DFT results

Calculations on V2WB6 (space group P6/mmm) with MACE-MPA-0 (machine-learned potential) yield a formation energy of -0.54 eV/atom. Calculations on Ta2VMoC2 (space group P3m1) with DFT-r2SCAN yield a density of states within about 0.4 eV of the Fermi level of 0.406 states/eV per atom. With DFT-HSE06, we obtain for a (110) film of Ca2Pd2In3 (about 8 Å thick (on the ordered crystal's own axes), with Sr for the outermost Ca) a density of states within about 0.2 eV of the Fermi level of 0.410 states/eV per atom. Calculations on the (110) surface of Fr2Te3 (space group Cmc21) (13.9 Å film) with HSE12 yield a calculated smallest direct gap of 1.837 eV.